Computed values

dissociation of gaseous PH$_{2}$(CF$_{3}$)⁻ into PH$_{2}$⁻ and CF$_{3}$ by ωB97M-V//ωB97X-D3(BJ) (remark: not checked against measurements; the ion is at best metastable) -> reaction energy for dissociation at 0 K 1.29 eV
the gas-phase dissociation CF3OCF3⁺ → CF3O + CF3⁺, parent molecule: bis(trifluoromethyl) ether by ωB97M-V//ωB97X-D3(BJ) (remark: not checked against measurements) -> reaction energy for dissociation at 0 K 0.55 eV
gas-phase dissociation AlMe2(CH2Ph)⁺ → AlMe2 + CH2Ph⁺ by ωB97M-V//ωB97X-D3(BJ) (remark: not checked against measurements) -> reaction energy for dissociation at 0 K 2.78 eV
fragmentation pathway [CBrI$_{2}$]⁺ → CBrI + [I]⁺ (gas phase) by ωB97M-V//ωB97X-D3(BJ) (remark: not checked against measurements) -> reaction energy for dissociation at 0 K 4.49 eV
the gas-phase dissociation Zr(MeCp)Me⁻ → ZrMe⁻ + MeCp by ωB97M-V//ωB97X-D3(BJ) (remark: not checked against measurements; a ground state's spin is unsure) -> reaction energy for dissociation at 0 K 4.15 eV
gas-phase Nb⁻ formation from Nb(SH)⁻ by SH elimination by ωB97M-V//ωB97X-D3(BJ) (remark: not checked against measurements; a ground state's spin is unsure; an atom's spin-orbit lowering may be too small) -> reaction energy for dissociation at 0 K 3.74 eV
the gas-phase dissociation RhBr(CO)3⁻ → Rh(CO)3⁻ + Br by ωB97M-V//ωB97X-D3(BJ) (remark: not checked against measurements) -> reaction energy for dissociation at 0 K 2.54 eV
the gas-phase dissociation Ru(MeCp)(dmpd)⁻ (rearranged) → Ru(dmpd) + MeCp⁻, dmpd: 2,4-dimethylpentadienyl by ωB97M-V//ωB97X-D3(BJ) (remark: not checked against measurements; the ion is at best metastable) -> reaction energy for dissociation at 0 K 3.18 eV
gas-phase reaction HfFCl$_{2}$⁻ → HfCl$_{2}$ + F⁻ by ωB97M-V//ωB97X-D3(BJ) (remark: not checked against measurements) -> reaction energy for dissociation at 0 K 4.65 eV
fragmentation pathway [SiI$_{3}$]⁺ → SiI$_{2}$ + [I]⁺ (gas phase) by ωB97M-V//ωB97X-D3(BJ) (remark: not checked against measurements) -> reaction energy for dissociation at 0 K 4.49 eV
gas-phase dissociation P(OEt)2⁻ → P(OEt)⁻ + OEt by ωB97M-V//ωB97X-D3(BJ) (remark: not checked against measurements; a structure keeps a stray imaginary mode) -> reaction energy for dissociation at 0 K 3.50 eV
the gas-phase dissociation Rh(C5Me5)(cod)⁺ → Rh(cod)⁺ + C5Me5, cod: 1,5-cyclooctadiene by ωB97M-V//ωB97X-D3(BJ) (remark: not checked against measurements) -> reaction energy for dissociation at 0 K 3.91 eV